Calculated properties

## [WO₂(C₆H₄O₂)₂]2− in water, distorted octahedral, singlet, ligand bound by 4 phenolic O; ligand, in any protonation state: catecholate
ωB97M-V/SMD//B3LYP-D4 with no outer waters results
lowest Wiberg bond order from W to the ligand's phenolic O: 0.40
highest Wiberg bond order from W to the ligand's phenolic O: 0.63
W–oxo bond order (Wiberg): 1.54